* KAuF4 (I4/mcm), neutral Au-on-K antisite, 24-atom cell, from the pure elements: SevenNet-l3i5 (machine-learned potential) formation energy 5.9 eV
* PbHgSeTe (P63mc), sheet, 1 layer: HSEsol (remark: doubtful) ionization energy 6.3 eV
* magnesium platinum oxide (Mg2Pt3O8) (R-3m), (0001) facet, 14.5 Å slab: HSEsol calculated smallest direct gap 2.992 eV
* B3As2Sb (Imm2), (100) surface, 6.9 Å film: MACE-MPA-0 (machine-learned potential) surface energy 0.8 J/m2
* indium aluminum antimonide (InAl2Sb3) (P3m1), (11-20) facet, 8.9 Å slab: GGA-PBEsol surface energy 0.5 J/m2
* tantalum niobium arsenide (TaNb5As6) (P-6m2), neutral Nb vacancy (VNb) (site 2 of 3), 36-atom supercell, elemental reference states: SevenNet-l3i5 (machine-learned potential) formation energy 2.2 eV
* magnesium zinc tin oxide (MgZnSnO4) (Imma): r2SCAN+D3(BJ)-ATM (remark: doubtful) hole mass (harmonic mean over directions) 2.176 m_e
* yttrium scandium aluminum nitride (Y2Sc3AlN6) (C2/m), (010) facet, 14.6 Å slab: rVV10 (remark: doubtful: it includes the strain energy of another functional's geometry) surface energy 2.4 J/m2
* cadmium zinc selenide (CdZn2Se3) (P3m1), In atom occupying a Cd lattice site (InCd) (site 2 of 2), 1 in every 6 substituted: LDA (remark: doubtful) net spin moment of the cell 0.333 μB, largest spin moment on one atom 0.121 μB
* SnGeSi6O16 (C2): SevenNet-0 (machine-learned potential) formation energy -2.5 eV/atom
* aluminum indium arsenide (AlIn5As6) (Cm), (010) facet, 19.1 Å slab: RPBE ionization energy 4.7 eV
* Ca4Si5Ge3 (R3m): PET-OMat-S (machine-learned potential) formation energy -0.4 eV/atom
* InTe (indium(II) telluride) (P63/mmc), Pb atom occupying an In lattice site (PbIn), -1.2% (0001) epitaxial strain, dopant fraction 1/16: LDA (remark: doubtful: the moment doesn't fit the electron count, so bands are partly filled on this k-mesh) net spin moment of the cell 0.556 μB, largest spin moment on one atom 0.151 μB
* copper tin oxide (CuSn3O4) (P4mm): rev-vdW-DF2 density of states within about 0.4 eV of the Fermi level 0.200 states/eV per atom
* PbSi2C3 (P63mc), neutral antisite C on the Si sublattice (CSi) (site 2 of 2), 36-atom supercell: HSE06@PBE calculated widest gap near the Fermi level 1.114 eV, calculated gap between filled and empty levels 1.114 eV
* TiVSnS6 (Cm), sheet, 2 layers: PBE+D3(BJ) cleavage energy 0.5 J/m2